When Sr substituting for Ba in Ba2Mg3Ag (space group R-3m) (1 in 8) is calculated with SOGGA, the density of states within about 0.4 eV of the Fermi level is 0.847 states/eV per atom.

When Hf substituting for W in 2H-WSe2 (space group P63/mmc) (1 in 8) is calculated with r2SCAN+rVV10, the substitution energy is -1.01 eV.

We ran SevenNet-0 (machine-learned potential) on RuCo₃Ni₃ (space group R3m, no. 160) and found that its formation energy is 0.09 eV/atom.

When a neutral Na vacancy (next to 6 Se) in NaZnSeH (space group R3̄m, no. 166) (pure-element reservoirs, 32-atom supercell) is calculated with r2SCAN+D3(BJ)-ATM, the formation energy is 3.15 eV.

We ran r2SCAN+rVV10 on La3FeAl3Si2 (space group P-62m) and found that its volume is 21.4 Å³/atom.

When a neutral Mg vacancy in MgHfO₃ (magnesium hafnate) (space group R3̄, no. 148) (pure-element reservoirs, 70-atom supercell) is calculated with SevenNet-0 (machine-learned potential), the formation energy is 6.51 eV.

When CrRu₃Al₂ (space group Cmmm, no. 65) is calculated with MACE-MPA-0 (machine-learned potential), the formation energy is -0.46 eV/atom.

We ran HSE06 on Hf₂Nb₂CN₂ (space group Imm2, no. 44) and found that its density of states within about 0.4 eV of the Fermi level is 0.304 states/eV per atom.

We ran r2SCAN on a Ge-for-Si substitution in Ni₇Si (space group Fm3̄m, no. 225) (on 1 of 4 sublattice sites) (remark: doubtful: the average over energy may be far from the value at the Fermi level itself, and can even change the other way) and found that its spin polarisation near the Fermi level is -58.25 %.

We ran LDA on a Hg-for-Li substitution (next to 6 Cl) in ordered LiCl₀.₇₅Br₀.₂₅ (space group Pm3̄m, no. 221) (on 1 of 16 sublattice sites) (remark: doubtful: it includes the strain energy of another functional's geometry) and found that its substitution energy is 4.34 eV.

We ran r2SCAN on the (110) surface of ScRhCoIn (space group F-43m) (6.6 Å film) and found that its mean distance to the nearest neighbour is 2.595 Å, its distance between the film's outermost nuclei is 4.838 Å and its shortest distance between two atoms is 2.476 Å.

We ran r2SCAN on TiTaGe(001) surface (space group I4/mmm, no. 139) (7.1 Å thick film) and found that its density of states within about 0.2 eV of the Fermi level is 0.708 states/eV per atom.

When a neutral Al-on-Y antisite defect (4-fold site) in Y₃Al₂ (space group P4/mbm, no. 127) (periodic cell with 30 atoms) is calculated with r2SCAN, the mean outward shift of the defect site's first shell of neighbours is 0.107 Å and the largest shift of a host atom is 0.178 Å.

When BaCa₂Mg(110) surface (space group P4/mmm, no. 123) (8.3 Å thick film) is calculated with r2SCAN, the surface energy is 0.43 J/m2.

When CaRuP(100) surface (space group P4/nmm, no. 129) (12.1 Å thick film) is calculated with r2SCAN, the density of states within about 0.2 eV of the Fermi level is 0.618 states/eV per atom.

We ran TM on a neutral Hf vacancy (site 4 of 6) in Hf6TiC5N2 (space group Cm) (42-atom cell) and found that its density of states within about 0.4 eV of the Fermi level is 0.255 states/eV per atom.

When an Al-for-Sn substitution in TiSnTaSe₆ (space group P3m1, no. 156) (on 1 of 4 sublattice sites) is calculated with optB88-vdW, the density of states within about 0.4 eV of the Fermi level is 0.411 states/eV per atom.

We ran PBEsol on MgZrN₂(110) surface (space group I4₁/amd, no. 141) (4.7 Å thick film) and found that its ionization energy is 3.69 eV.

When a neutral Sb vacancy in ordered GaP₀.₂₅As₀.₅Sb₀.₂₅ (space group Pm, no. 6) (periodic cell with 32 atoms) is calculated with r2SCAN (remark: doubtful), the net spin moment of the cell is 0.500 μB and the largest spin moment on one atom is 0.107 μB.

We ran r2SCAN on a neutral Al vacancy (site 2 of 3) in Hf₂CoAl₈ (space group P4/mmm, no. 123) (pure-element reservoirs, 33-atom supercell) and found that its formation energy is 1.55 eV.

When TiIr₃ (space group P6₃/mmc, no. 194) is calculated with PET-MAD-S 1.6 (machine-learned potential), the lowest optical phonon at the zone centre (negative if imaginary) is 95.62 cm⁻¹.

When a Sb-for-Cd substitution (site 2 of 2) in ordered Mg₀.₂Cd₀.₄Hg₀.₄Te (space group Cm, no. 8) (on 1 of 6 sublattice sites) is calculated with r2SCAN (remark: doubtful: the moment doesn't fit the electron count, so bands are partly filled on this k-mesh), the net spin moment of the cell is 0.778 μB and the largest spin moment on one atom is 0.287 μB.

When a (110) film of PtAg (about 8 Å thick ({100} on the underlying cubic axes)) is calculated with BEEF-vdW, the work function is 5.05 eV.

We ran HSE06 on a Mo-for-vanadium substitution (next to 12 V and 2 Zn) in V₈Zn (space group I4/mmm, no. 139) (on 1 of 24 sublattice sites) (remark: doubtful: the cells may differ in a second way, such as a distortion that only some of them made, so their differences needn't come from the stated change) and found that its substitution energy is -0.09 eV.

We ran LDA on Co₂NiPd (space group Pmm2, no. 25) (remark: doubtful) and found that its magnetocrystalline anisotropy (positive for an easy axis) is 0.098 meV/atom and its magnetocrystalline anisotropy per volume (positive for an easy axis) is 1.352 MJ/m³.

We ran r2SCAN+D3(BJ) on a two-dimensional crystal of InClBr₂ (space group C2, no. 5) (3 ML) and found that its calculated smallest direct gap is 3.569 eV.

When Heusler ZrNi₂Ga(110) surface (10.7 Å thick film) is calculated with BEEF-vdW, the density of states within about 0.2 eV of the Fermi level is 0.674 states/eV per atom.

We ran HSE06 on a neutral Fe-on-Mn antisite defect (14-fold site) in YMn₈Fe₄ (space group I4/mmm, no. 139) (pure-element reservoirs, 26-atom supercell) (remark: doubtful: it includes the strain energy of another functional's geometry) and found that its formation energy is -0.40 eV.

We ran r2SCAN on a neutral Pd vacancy (site 1 of 4) in ScCr₂Pd₉ (space group P4/mmm, no. 123) (periodic cell with 48 atoms) (remark: not the ground state; doubtful) and found that its net spin moment of the cell is 25.95 μB.

When Ba3LaO4 (space group Pmn21) is calculated with PBEsol, the lowest optical phonon at the zone centre (negative if imaginary) is 47.71 cm⁻¹.

We ran PBEsol on ScNi2Ge2 (space group I4/mmm) and found that its lowest optical phonon at the zone centre (negative if imaginary) is 99.78 cm⁻¹.

We ran optPBE-vdW on AgFeZr₂F₁₁ (space group C2/m, no. 12) and found that its largest spin moment on one atom is 3.672 μB.